{"formula": "Nd2CoS", "sg": "R-3m", "xc": "r²SCAN", "B0 [GPa]": 65}